Relaxed structures from a DFT study of the ligand transfer O* + BBr3 → O-BBr2* + Br*, which hands Br to a top Mg atom (originally bonded to 5 O) on bare MgO(100)

They can include metastable forms and reference structures, such as a clean host or a free molecule. Learned potentials proposed many of the starting structures, and made any amorphous part.

A slab (BBr3Mg48O48), relaxed in r2SCAN+rVV10 with the first 32 atoms held:
100
Lattice="11.8655 0 0 0 11.8655 0 0 0 20" pbc="T T F"
O 1.464 1.476 6
O 4.431 1.476 6
O 7.397 1.476 6
O 10.364 1.476 6
Mg 2.948 2.96 6.04
Mg 5.915 2.96 6.04
Mg 8.881 2.96 6.04
Mg 11.847 2.96 6.04
O 1.464 4.442 6
O 4.431 4.442 6
O 7.397 4.442 6
O 10.364 4.442 6
Mg 2.948 5.926 6.04
Mg 5.915 5.926 6.04
Mg 8.881 5.926 6.04
Mg 11.847 5.926 6.04
O 1.464 7.408 6
O 4.431 7.408 6
O 7.397 7.408 6
O 10.364 7.408 6
Mg 2.948 8.892 6.04
Mg 5.915 8.892 6.04
Mg 8.881 8.892 6.04
Mg 11.847 8.892 6.04
O 1.464 10.375 6
O 4.431 10.375 6
O 7.397 10.375 6
O 10.364 10.375 6
Mg 2.948 11.859 6.04
Mg 5.915 11.859 6.04
Mg 8.881 11.859 6.04
Mg 11.847 11.859 6.04
Mg 1.469 1.481 8.021
Mg 4.427 1.473 8.147
Mg 7.396 1.476 8.115
Mg 10.367 1.478 8.134
O 5.913 2.958 8.115
O 8.884 2.961 8.114
Mg 1.462 4.438 8.147
Mg 7.398 4.444 8.119
Mg 10.361 4.445 8.125
Mg 4.439 4.45 8.118
O 2.947 5.924 8.114
O 5.92 5.931 8.108
O 8.879 5.927 8.114
O 11.843 5.923 8.115
Mg 1.464 7.408 8.115
Mg 4.433 7.409 8.119
Mg 7.398 7.409 8.115
Mg 10.36 7.407 8.119
O 2.949 8.896 8.114
O 5.916 8.891 8.114
O 8.88 8.891 8.116
O 11.842 8.895 8.112
Mg 1.467 10.378 8.134
Mg 4.434 10.372 8.125
Mg 7.396 10.371 8.118
Mg 10.356 10.368 8.119
O 5.912 11.854 8.115
O 8.883 11.853 8.112
O 0.01 0.021 8.155
O 2.92 0.021 8.166
O 0.009 2.931 8.165
O 2.922 2.933 8.165
O 4.432 1.463 10.215
O 7.402 1.475 10.228
O 10.371 1.459 10.188
Mg 5.927 2.96 10.207
Mg 8.867 2.958 10.201
O 1.451 4.444 10.215
O 7.399 4.441 10.23
O 4.466 4.477 10.193
O 10.337 4.462 10.226
Mg 2.949 5.938 10.206
Mg 5.92 5.931 10.195
Mg 8.874 5.929 10.202
Mg 11.846 5.939 10.203
O 1.464 7.413 10.229
O 4.429 7.411 10.23
O 7.398 7.409 10.233
O 10.363 7.41 10.231
Mg 2.946 8.878 10.201
Mg 5.917 8.886 10.202
Mg 8.875 8.886 10.203
Mg 11.846 8.878 10.198
O 4.452 10.348 10.227
O 1.448 10.383 10.189
O 7.399 10.375 10.23
O 10.346 10.357 10.234
Mg 5.93 11.857 10.202
Mg 8.867 11.857 10.197
Mg 11.758 3.04 10.323
Mg 3.047 3.058 10.296
Mg 3.029 11.77 10.321
Mg 11.769 11.781 10.254
O 1.488 1.501 10.815
B 1.567 1.585 12.214
Br 2.969 2.981 12.939
Br 11.649 2.2 13.064
Br 2.157 11.669 13.076

A slab (BBr3Mg48O48), relaxed in r2SCAN+rVV10 with the first 32 atoms held:
100
Lattice="11.8655 0 0 0 11.8655 0 0 0 20" pbc="T T F"
O 1.464 1.476 6
O 4.431 1.476 6
O 7.397 1.476 6
O 10.364 1.476 6
Mg 2.948 2.96 6.04
Mg 5.915 2.96 6.04
Mg 8.881 2.96 6.04
Mg 11.847 2.96 6.04
O 1.464 4.442 6
O 4.431 4.442 6
O 7.397 4.442 6
O 10.364 4.442 6
Mg 2.948 5.926 6.04
Mg 5.915 5.926 6.04
Mg 8.881 5.926 6.04
Mg 11.847 5.926 6.04
O 1.464 7.408 6
O 4.431 7.408 6
O 7.397 7.408 6
O 10.364 7.408 6
Mg 2.948 8.892 6.04
Mg 5.915 8.892 6.04
Mg 8.881 8.892 6.04
Mg 11.847 8.892 6.04
O 1.464 10.375 6
O 4.431 10.375 6
O 7.397 10.375 6
O 10.364 10.375 6
Mg 2.948 11.859 6.04
Mg 5.915 11.859 6.04
Mg 8.881 11.859 6.04
Mg 11.847 11.859 6.04
Mg 1.469 4.437 8.02
Mg 1.462 1.48 8.148
Mg 4.439 1.468 8.119
Mg 7.397 1.474 8.119
Mg 10.36 1.473 8.125
O 5.913 2.961 8.115
O 8.884 2.958 8.115
Mg 4.427 4.445 8.147
Mg 7.396 4.443 8.115
Mg 10.367 4.44 8.135
O 5.912 5.93 8.115
O 8.883 5.931 8.113
Mg 1.467 7.406 8.133
Mg 4.435 7.412 8.125
Mg 7.396 7.413 8.118
Mg 10.356 7.416 8.119
O 2.95 8.889 8.114
O 5.916 8.893 8.115
O 8.879 8.893 8.116
O 11.842 8.889 8.112
Mg 1.465 10.376 8.115
Mg 4.433 10.375 8.119
Mg 7.397 10.375 8.115
Mg 10.36 10.377 8.118
O 2.947 11.86 8.115
O 5.92 11.853 8.108
O 8.879 11.857 8.114
O 11.844 11.861 8.116
O 0.009 2.987 8.166
O 2.922 2.985 8.165
O 0.01 5.897 8.155
O 2.92 5.898 8.164
O 4.466 1.441 10.193
O 1.453 1.475 10.217
O 7.399 1.477 10.23
O 10.336 1.455 10.225
Mg 5.927 2.958 10.207
Mg 8.867 2.961 10.202
O 7.401 4.443 10.229
O 4.432 4.457 10.213
O 10.372 4.461 10.191
Mg 5.927 5.926 10.204
Mg 8.867 5.927 10.198
O 1.45 7.401 10.187
O 4.45 7.434 10.229
O 7.398 7.409 10.231
O 10.346 7.427 10.235
Mg 2.946 8.906 10.2
Mg 5.917 8.898 10.203
Mg 8.875 8.898 10.204
Mg 11.846 8.906 10.197
O 1.464 10.371 10.229
O 4.43 10.373 10.23
O 7.397 10.375 10.233
O 10.364 10.374 10.231
Mg 2.95 11.846 10.207
Mg 11.846 11.845 10.204
Mg 5.92 11.853 10.195
Mg 8.874 11.855 10.202
Mg 3.047 2.861 10.295
Mg 11.758 2.876 10.324
Mg 3.027 6.013 10.317
Mg 11.77 6.004 10.255
O 1.488 4.418 10.814
B 1.562 4.328 12.214
Br 3 2.967 12.939
Br 11.659 3.649 13.053
Br 2.086 6.122 13.086
